DFT results

When the (001) surface of ordered In0.75Al0.25Sb (#121) (half a plane of In termination above 2 Sb) is calculated with r²SCAN+rVV10, the surface relaxation Δz of the outer In atoms (relative to the slab center, outward positive) is -1.40 angstrom.
When the (010) surface of nickel palladium silicide Ni3PdSi4 (#25) (half a plane of PdSi termination above NiSi) is calculated with DFT (r2SCAN), the surface relaxation Δz of the outer Si atoms (relative to the slab center, outward positive) is -0.19 angstrom and the surface relaxation Δz of the outer Pd atoms (relative to the slab center, outward positive) is -0.12 angstrom.
We ran DFT (r2SCAN) on the (10-10) surface of Al2BaSi2O8 (#147) (half a plane of BaO2 termination above AlSiO) and found that its surface relaxation Δz of the outer Ba atoms (relative to the slab center, outward positive) is 0.02 angstrom.
When the (11-20) surface of Zn4TeSe3 (R3m) (ending in Zn4TeSe3 over Zn4TeSe3) is calculated with r²SCAN+rVV10, the surface relaxation Δz of the outer Te atoms (relative to the slab center, outward positive) is 0.54 angstrom and the surface relaxation Δz of the outer Se atoms (relative to the slab center, outward positive) is 0.04 angstrom.
We ran r²SCAN+rVV10 on the (10-1) surface of GaCa2GeP (#11) (Ge termination above Ca) and found that its surface relaxation Δz of the outer Ge atoms (relative to the slab center, outward positive) is -0.42 angstrom.
We ran r²SCAN+rVV10 on the (010) surface of ZnSnSbP (Cc) (ending in Zn over P) and found that its surface relaxation Δz of the outer Zn atoms (relative to the slab center, outward positive) is -0.62 angstrom.
When the (010) surface of Sr2Sb2O2S3 (#12) (Sr2Sb2O2S3 termination above Sr2Sb2O2S3) is calculated with DFT (r2SCAN), the surface relaxation Δz of the outer Sr atoms (relative to the slab center, outward positive) is -0.01 angstrom, the surface relaxation Δz of the outer Sb atoms (relative to the slab center, outward positive) is -0.05 angstrom and the surface relaxation Δz of the outer O atoms (relative to the slab center, outward positive) is 0.09 angstrom.
We ran DFT (r2SCAN) on the (010) surface of BiBaO2Cl (#63) (Cl termination above Ba) and found that its surface relaxation Δz of the outer Cl atoms (relative to the slab center, outward positive) is -0.40 angstrom.
When the (001) surface of YCI (#12) (I termination above Y) is calculated with r²SCAN+rVV10, the surface relaxation Δz of the outer I atoms (relative to the slab center, outward positive) is 0.00 angstrom.
We ran DFT (r2SCAN) on the (100) surface of MoEuO4F (#14) (O termination above half a plane of O, Mo, O and O) and found that its surface relaxation Δz of the outer O atoms (relative to the slab center, outward positive) is 0.02 angstrom.
We ran DFT (r2SCAN) on the (001) surface of Nb2O2F3 (#15) (F termination above O) and found that its surface relaxation Δz of the outer F atoms (relative to the slab center, outward positive) is 0.83 angstrom.
We ran r²SCAN+rVV10 on the (001) surface of magnesium telluride MgTe (#136) (MgTe termination above MgTe) and found that its surface relaxation Δz of the outer Mg atoms (relative to the slab center, outward positive) is -0.41 angstrom and its surface relaxation Δz of the outer Te atoms (relative to the slab center, outward positive) is 0.18 angstrom.
We ran r²SCAN+rVV10 on the (001) surface of barium arsenide Ba5As4 (#64) (2 Ba termination above As) and found that its surface relaxation Δz of the outer Ba atoms (relative to the slab center, outward positive) is -0.20 angstrom.
We ran r²SCAN+rVV10 on the (010) surface of CsP7 (Pbcm) (ending in P over 2 P) and found that its surface relaxation Δz of the outer P atoms (relative to the slab center, outward positive) is 0.11 angstrom.
We ran DFT (r2SCAN) on the (110) surface of Sc-Ti-Fe compound ScTiFe4 (#216) (half a plane of Fe termination above ScTiFe2) and found that its surface relaxation Δz of the outer Fe atoms (relative to the slab center, outward positive) is -0.10 angstrom.
When the (010) surface of magnesium selenide MgSe2 (#58) (Se termination above Mg) is calculated with DFT (r2SCAN), the surface relaxation Δz of the outer Se atoms (relative to the slab center, outward positive) is 0.07 angstrom.